First-principles data

| compound | symmetry | functional | remark | result |
|---|---|---|---|---|
| ZnGa6SnN8 | P-42m | PBEsol | doubtful: two programs disagree under PBEsol | mean high-frequency relative permittivity 6.954; orientationally averaged refractive index in the long-wavelength limit 2.637 |
| tetragonal Li4Cs2Br5Cl | I-42m | PET-MAD-S 1.6 (machine-learned potential) | - | average volume per atom 29.1 Å³/atom |
| cubic RhZrAs | F-43m | PBEsol | - | direction-averaged hole mass m_h (harmonic mean) 0.367 m_0; isotropic shear modulus μ (Hill approximation) 63.40 GPa; isotropic Young's modulus in the Voigt–Reuss–Hill (VRH) scheme 168.4 GPa; elastic stiffness coefficient c11 230.3 GPa; elastic stiffness coefficient c12 130.1 GPa |
| HfZrSi4C6 | Cm | PBEsol | - | longitudinal wave velocity of the polycrystalline aggregate 7.214 km/s; speed of sound (shear waves, polycrystal) 3.470 km/s; elastic Debye temperature θ_D 507.5 K |